First-principles data

Calculations on c-BN with G0W0 with the Bethe-Salpeter equation (from r²SCAN) yield a lowest zero-momentum exciton energy E_X (G0W0/BSE) of 11.19 eV and a calculated exciton binding energy included in the optical gap of 0.38 eV. Calculations on B3 BeSe with G0W0 with the Wannier-Mott model (from r²SCAN) (remark: with the binding by the Wannier-Mott model) yield a lowest zero-momentum exciton energy E_X (G0W0/BSE) of 5.99 eV. Calculations on VO₂Cl in Pnma with G0W0 with the Bethe-Salpeter equation (from r²SCAN) yield a lowest zero-momentum exciton energy E_X (G0W0/BSE) of 2.30 eV and a S_1 exciton binding energy on the G₀W₀ band structure of 1.73 eV. With G0W0 with the Bethe-Salpeter equation (from r²SCAN), we obtain for TiOBrF in Cmcm a lowest zero-momentum exciton energy E_X (G0W0/BSE) of 2.69 eV and a S_1 exciton binding energy on the G₀W₀ band structure of 0.61 eV.